First-principles data

According to r2SCAN with semicore states, an O atom (bonded to 2 In and 1 Zn at 1.99 to 2.09 Å) in amorphous InGaZnO4 (cooled at 270 K/ps) (defect-free, quenched sample 7) (remark: such values missed their lab check; a learned potential made the glass) has a ¹⁷O quadrupole coupling C_Q (eQV_zz/h) of 6.04 MHz.
According to LAK on r2SCAN geometries, an O atom (bonded to 1 Ga and 3 Zn; to 1 Ga and 2 Zn without the defect; 3.69 Å from the defect) at an O vacancy holding one H (charge +1; as H on metal; the missing O was bonded to 1 In and 3 Zn; nearest metals Zn at 2.0 Å, In at 2.1 Å, Zn at 2.4 Å, Zn at 2.5 Å and Zn at 3.4 Å) in amorphous In-Ga-Zn-O (In:Ga:Zn = 3:1:2) (remark: such values missed their lab check; a learned potential made the glass) has a ¹⁷O quadrupole coupling C_Q (eQV_zz/h) of 4.70 MHz.